DFT results

Cl-exchanged Ge(100)-(2×1):H (one H per dimer atom) with 6.3 H per nm² converted to Cl, 1.28 nm² cell / r2SCAN+rVV10 (remark: from a provisional projection) / mean Cl-Ge ICOHP (added Cl bonded to 1 Ge) -6.59 eV / mean Cl-Ge bond order ICOBI (added Cl bonded to 1 Ge) 0.92